First-principles data

Crystal, Symmetry, Case, Method, Remark, Result
dried a-SiO2 slab with a free OH coverage of 1.4 nm⁻² and strained Si exposed at the surface, -, "surface Si atom (bonded to 4 O, and to N of the adsorbate; 1.5 Å below the adsorbate-free surface's top heavy atom) beside intact adsorbed NH3, coverage 0.69 per nm²", r²SCAN on r²SCAN+rVV10 geometries, "one small patch, and a learned potential made the glass; the surface is metastable, as it has a lower form", "Si Bader charge (ground state) 3.21 e; Bader atomic charge q(Si) in the core-hole final state, hole charge counted 3.30 e"
Si (elemental silicon), -, "C at an interstitial site (C_i), charge +1, 1 unpaired electron, no free-carrier scattering, 1e20 defects/cm³", HSE06 (partly with r²SCAN force constants) + T-matrix and Boltzmann transport, "the same calculation in r2SCAN missed its lab check on dopants that give free carriers; leaves out scattering by the defect's spin or reorientation; from a small supercell, whose images affect the defect strongly", "k_L (T = 300 K, boundary scattering length 20 nm) 13.7 W m-1 K-1; k_L (T = 300 K, boundary scattering length 100 nm) 26.2 W m-1 K-1; k_L (T = 300 K, boundary scattering length 1000 nm) 40.0 W m-1 K-1"
InGaZnO4, P2/m, "Au on Ga's site, with its cations ordered, in its lowest form at each charge", DD-r²SCAN, not checked against measurements, lowest eigenvalue of the elastic dipole tensor in charge state 0 (positive for lattice expansion) 6.3 eV; middle principal value of the elastic dipole tensor P_ij at q = 0 (positive = expands the crystal) 8.8 eV; maximum eigenvalue of the elastic dipole tensor P_ij for q = 0 (positive = expansive) 16.6 eV
gas-phase bond fission of TeOF4 yielding TeOF3 + F, -, -, PBE0-D3(BJ)//ωB97X-D3(BJ), not checked against measurements, bond dissociation energy (BDE) at 0 K 2.95 eV
bare Cu(111), -, "reaction MoOF4 → MoOF3* + F*, 0.88 nm² cell, gas at 10 Pa", transition-state theory on optB88-vdW//r²SCAN+rVV10, r2SCAN+rVV10 missed its lab check on sticking probabilities; the saddle may be that of another motion, "Arrhenius E_a of the reaction from the adsorbed state at 250 °C 0.78 eV; log10[k(250 °C)/s⁻¹] for the adsorbed precursor state reacting 5.1; log10 of the rate constant of the reverse reaction in s⁻¹ at 250 °C 11.2; log10 of the forward rate per site in s⁻¹ at 250 °C, ignoring the reverse reaction -0.6"
MoF* + H* → Mo* + HF* on Mo(110), -, -, harmonic transition-state theory on RPBE//rev-vdW-DF2, "the saddle is only one stage's, and another may be higher; DFT didn't follow the whole path", "lg(k_f/s⁻¹) at 200 °C, site-normalised, unit coverages -6.4; lg(k_f/s⁻¹) at 300 °C, site-normalised, unit coverages -2.7; lg(k_f/s⁻¹) at 400 °C, site-normalised, unit coverages -0.2; log10 of the reverse reaction rate per site in s⁻¹ at unit coverages and 300 °C 13.1"
monoclinic hafnium(IV) oxide, -, "vacant Hf site (Va_Hf), charge -1, spin 1/2, about C1 symmetry, nucleus: O with 1 O at 1.32 Å and 1 Hf at 2.73 Å, part of the defect and with the most spin", HSE, the state is in doubt, l = 1 component of the spin population in the atom's PAW sphere 0.537 electrons
gas-phase dissociative electron attachment e⁻ + Hf(SMe)4 → Hf(SMe)3 + SMe⁻, -, -, r²SCAN-D4//ωB97X-D3(BJ), not checked against measurements, thermodynamic threshold (T = 0 K) 2.19 eV
a free-standing (100) film of 8 cation layers cut from tetragonal (P42/nmc) Hf0.5Zr0.5O2, -, "indexed on a 3.6 × 3.6 × 5.2 Å cell, Hf and Zr in alternate planes, with 4 H2O taken up on each face per 37 Å² cell", r²SCAN+rVV10, not checked against measurements, avg. bond length of surface O (CN = 3) 2.08 Å; average Bader charge on surface O atoms bonded to 3 cations -1.30 e; average M–OH bond length for surface OH coordinated to 1 cation 2.05 Å; mean net Bader charge of OH attached to 1 cation at the surface -0.68 e; mean d(M–OH) for surface OH bonded to 3 cations 2.31 Å; average net charge from Bader analysis of surface OH attached to 3 metal centers -0.70 e
gaseous BF2(OH2)⁺, -, "singlet, cation of: aquadifluoroboron", ωB97X-D3(BJ), -, stockholder (Hirshfeld) charge on B 0.54 e; q_Hirshfeld per F atom -0.07 e; Hirshfeld charge on the aqua ligand 0.59 e
gas-phase reaction Sc(SH)3 → Sc(SH)2 + SH, -, -, PBE0-D3(BJ), -, initial-state Sc-S bond length for the ligand that is lost 2.382 Å; sum of Wiberg-Mayer bond orders to the leaving ligand 0.99; relaxed force constant of the bond that breaks 173 N/m; Bader charge of the leaving ligand in the reactant -0.63 e; D_e (frozen fragment geometries) 397 kJ/mol
the reaction Ru(acac)2* + O* → Ru(acac)* + CH3C(O)2CHC(CH3)O* on Ru(10-15), -, acac: acetylacetonate, r²SCAN+rVV10//rev-vdW-DF2, the same calculation in rev-vdW-DF2 missed its lab check; a much lower path may exist, activation energy relative to the separately adsorbed reactants 2.51 eV